Hf3NbCN2 (Imm2), (010) surface, 6.8 Å film
functional: PET-MAD-S 1.6 (machine-learned potential)
surface energy σ: 1.81 J m⁻²

Y2Pt6P(0001) slab (R-3m), 5.7 Å film
functional: N12
remark: doubtful: it includes the strain energy of another functional's geometry
surface energy σ: 1.05 J m⁻²

CdZn4Se2Te3 (Cm), (010) surface, 8.5 Å film
functional: PET-OMAD-S (machine-learned potential)
surface energy σ: 0.31 J m⁻²

CuTa2O6 (copper(II) tantalate) (Imm2), (100) surface plane, 5.7 Å film
functional: SevenNet-l3i5+D3(BJ) (machine-learned potential)
surface energy σ: 0.83 J m⁻²